WRuIr2O8 in Cmm2 by DFT (LDA) -> density of states within about 0.4 eV of the Fermi energy 0.501 states/eV per atom